{"formula": "pentaniobium trisilicide", "sg": "Fmmm", "case": "gallium substitutional on silicon (9-fold site), site fraction 1/12", "xc": "HSE06 hybrid DFT", "substitution energy [eV]": 0.88}
{"formula": "Mg3Cd3S5Te", "sg": "Cm", "case": "phosphorus substitutional on sulfur (site 3 of 5), site fraction 1/15", "xc": "r²SCAN+D3(BJ)-ATM", "remark": "doubtful: it includes the strain energy of another functional's geometry", "substitution energy [eV]": 2.68}